Calculations on the band of the Si-O stretch of OH bonded to Si (mixed with the bend of OH bonded to Si; motion of the slab's own bonds; 5 modes per cell) at the reacting site before the step O-H* + SiH2I2 → O-SiH2I* + HI on hydroxylated (101) face of α-cristobalite SiO2 with 4.9 OH nm⁻² present as single silanols (1.6 nm² cell) with r²SCAN+rVV10 (remark: not checked against measurements) yield an infrared intensity per cell for polarization perpendicular to the surface of 370 km/mol.